DFT results

| Formula | Symmetry | Method | Pd 4d electron count per atom (filled states) | Palladium 4d band centre (filled states only, Fermi level at zero) [eV] | Si 3p electron count per atom (filled states) | Silicon 3p band centre (filled states only, Fermi level at zero) [eV] |
|---|---|---|---|---|---|---|
| orthorhombic CaPd₅Si₂ | Immm, no. 71 | r2SCAN | 9.3 | -3.54 | 2.8 | -4.19 |